formula; system; theory; remark; result
amorphous InGaO_x (In/Ga = 3/1); "Ga atom (bonded to 4 O; 3.17 Å from the defect) at interstitial H (charge +1; as a hydroxyl; nearest metals Ga at 2.5 Å, In at 2.7 Å, Ga at 2.9 Å, Ga at 3.2 Å and In at 3.2 Å)"; r2SCAN; "not checked against measurements; a learned potential made the glass; without the cell's charged background, about 0.2 eV higher per unit of positive charge; with the core hole its sign may differ"; "Ga 1s BE shift (initial state only) vs. mean Ga BE of the defect-free film 0.38 eV; initial-state chemical shift of the Ga 1s XPS binding energy from the same atom's defect-free value 0.09 eV"
WBr3⁺ + Cl + 2e⁻ channel in electron ionization of gaseous WClBr3; -; CCSD(T)//ωB97X-D3(BJ); "not checked against measurements; a ground state's spin is unsure"; 0 K thermochemical limit for the reaction 11.78 eV
graphite(0001) surface; one impact of a neutral 5 eV Ar atom, 45° off-normal incidence, aimed along a line 2.00 Å from one top-layer C atom and 1.01 Å from another, substrate temperature 0 K, depths relative to the highest substrate atom, negative above it; r2SCAN molecular dynamics; "the total energy wasn't well conserved; one trajectory, not a mean"; "Ek(slab) after 80.6 fs 0.86 eV; Ek(slab) after 98.8 fs 1.01 eV; Ek(slab) after 117 fs 0.84 eV; Ek(slab) after 135.2 fs 0.78 eV; Ek(slab) after 153.3 fs 0.94 eV; Ek(slab) after 194.9 fs 1.47 eV"
baddeleyite-type hafnium oxide; interstitial tungsten; DD-RSH-CAM; -; "minimum W–O interatomic distance in charge state +6 1.86 angstrom; minimum W–O interatomic distance in charge state +5 1.89 angstrom; minimum W–O interatomic distance in charge state +4 1.85 angstrom; minimum W–O interatomic distance in charge state +3 2.04 angstrom; minimum W–O interatomic distance in charge state +2 2.05 angstrom; minimum W–O interatomic distance in charge state +1 2.08 angstrom"